r2SCAN+rVV10 predicts that bcc tungsten(100) with a trinickel diselenide (10-11) overlayer has a work of separation of 3.46 J/m2, a d_min (film–substrate) of 2.35 angstrom and a contact potential across the interface of 0.225 eV.
r2SCAN+rVV10 predicts that indium arsenide (110) with a NaScO2(10-14) overlayer has a work of separation of 0.401 J/m2, a d_min (film–substrate) of 2.18 angstrom and a dipole-induced potential shift at the interface of -1.25 eV.
r2SCAN+rVV10 predicts that palladium(111) with a ruthenium(0001) overlayer, coincidence cell 2 has a work of separation of 4.42 J/m2, a d_min (film–substrate) of 2.46 angstrom and a contact potential across the interface of -0.277 eV.
r2SCAN+rVV10 predicts that Fddd BaAu2P4(001) on Pa-3 MgSe2(110) has a work of separation of 0.988 J/m2 and a d_min (film–substrate) of 2.29 angstrom.
r2SCAN+rVV10 predicts that Ca3BN3(100) with a Ba2ZnSb2(110) overlayer has a work of separation of 0.771 J/m2, a d_min (film–substrate) of 2.59 angstrom and a dipole-induced potential shift at the interface of 0.729 eV.
r2SCAN+rVV10 gives beryllium telluride (110) with a monoclinic gallium oxide (100) overlayer a work of separation of 0.294 J/m2, a d_min (film–substrate) of 1.62 angstrom and a dipole-induced potential shift at the interface of -0.551 eV.
r2SCAN+rVV10 gives copper gallium diselenide (101) with an AlWO4(20-1) overlayer a work of separation of 0.787 J/m2, a d_min (film–substrate) of 1.96 angstrom and a dipole-induced potential shift at the interface of 0.723 eV.
r2SCAN+rVV10 predicts that indium phosphide (111)A with a sodium sulfide (111) overlayer, coincidence cell 3 has a work of separation of 0.712 J/m2, a d_min (film–substrate) of 2.76 angstrom and a dipole-induced potential shift at the interface of -1.91 eV.
r2SCAN+rVV10 gives magnesium oxide (100) with a MgRh2O4(110) overlayer, coincidence cell 2 a work of separation of 1.08 J/m2, a d_min (film–substrate) of 2.08 angstrom and a dipole-induced potential shift at the interface of 1.26 eV.
r2SCAN+rVV10 predicts that Im-3m Mo(110) on I41/amd ZrSiO4(110) (remark: this method failed a lab check: work of separation) has a work of separation of 1.72 J/m2.
r2SCAN+rVV10 gives Cmcm TiSi2(001) on R3m InGaZnO4(11-20) (remark: this method failed a lab check: work of separation) a work of separation of 1.60 J/m2.
r2SCAN+rVV10 gives the interface between bismuth(0001) and yttrium orthovanadate (100) (remark: this method failed a lab check: a work of adhesion's change between two substrates) a work of separation of 0.330 J/m2 and a work of adhesion (capped at twice the metal surface energy) of 0.332 J/m2.